DFT results

TlMgO6Br [P312] was studied in r²SCAN (remark: doubtful: two programs disagree under PBEsol), where its density ρ equals 6.463 g cm⁻³, its average nearest-neighbor distance ⟨d_NN⟩ equals 1.879 Å and its average Br-site bond length (6 nearest neighbors) equals 1.801 Å.
Ni3PdGeSi3 [R3] was studied in LAK (remark: doubtful: it includes the strain energy of another functional's geometry), where its formation energy from the elements equals -0.11 eV/atom.